formula  space group  case  method  result
InSiSb  Imm2  -  r2SCAN+rVV10  volume 29.0 Å³/atom
ThBa3Se7  Imm2  -  r2SCAN+rVV10  energy of formation -1.92 eV/atom
Ta2Zr2C3  R-3m  -  DFT (r2SCAN)  volume 13.4 Å³/atom
CdCuAgGeSe4  I-4  temperature: 300  Boltzmann equation in the hybrid HSE06  mean lattice thermal conductivity at 300 K by the Boltzmann equation in HSE06 1.69 W/(m K); lattice thermal conductivity in its worst direction at 300 K by the Boltzmann equation in HSE06 1.48 W/(m K); ratio of the best direction's lattice thermal conductivity to the worst's at 300 K by the Boltzmann equation in HSE06 1.22; mean width of the phonons, as a share of their frequency, at 300 K by the Boltzmann equation in HSE06 4.39 %
Nb10LiO18  P21/c  -  r2SCAN, with independent particles  film's extinction coefficient k at 365 nm 1.00; film's refractive index n at 365 nm 2.37
Sc5SiSe4  I4/m  -  isotropic Eliashberg theory in r2SCAN  superconducting temperature by isotropic Eliashberg theory 0.0 K
antiperovskite SnCo3C  -  -  OFR2  largest atomic moment 0.73 μB; magnetisation 0.48 T; size of the spin polarisation at Fermi level 32 %; lead of parallel spins over the best other order 25 meV per magnetic atom
Zn8TeSe7  F-43m  -  hybrid DFT (HSE06)  computed band gap 2.13 eV